First-principles data

Crystal & Case & Method & Remark & Result \\
\hline
gaseous InH2(NiPr2) & name: (diisopropylamido)dihydridoindium & binary-encounter-Bethe (BEB) theory on G0W0 levels//ωB97X-D3(BJ) & not checked against measurements & total electron-impact ionization cross section at 50 eV 24.3 Å²; total electron-impact ionization cross section at 70 eV 25.7 Å²; total electron-impact ionization cross section at 100 eV 24.9 Å²; total electron-impact ionization cross section at 200 eV 19.8 Å²; total electron-impact ionization cross section at 500 eV 11.7 Å²; total electron-impact ionization cross section at 1000 eV 7.13 Å² \\
oxygen vacancy near the Al₂O₃/Ge(001) interface & 6.0 Å into the amorphous Al2O3 from interface 2, the lower (001) face of Ge against Al2O3, at a site bonded to 3 Al, Fermi level at the VBM of Ge, against O2 molecules & HSE06 hybrid DFT & one site in one model; includes a wider rearrangement of the stack; not converged with the cell's size; a lower structure may be missing; not checked against measurements & formation energy (charge +2) 4.16 eV \\